When Na₃LiNp₃Se₈ in R3̄m, #166 is calculated with r2SCAN+rVV10, the number of electrons in occupied 6d states per Np atom is 2.3, the number of electrons in occupied 5f states per Np atom is 3.9, the mean energy of the filled neptunium 5f states measured from the valence band edge is -1.00 eV, the number of electrons in occupied 4p states per Se atom is 4.6 and the mean energy of the filled selenium 4p states measured from the valence band edge is -1.97 eV. We ran r²SCAN on ReB2-type WB₂ in P6₃/mmc, #194 and found that its number of electrons in occupied 5d states per W atom is 4.7, its E_F-referenced center of mass of the occupied W 5d partial DOS is -3.18 eV, its number of electrons in occupied 2p states per B atom is 2.5 and its E_F-referenced center of mass of the occupied B 2p partial DOS is -4.24 eV.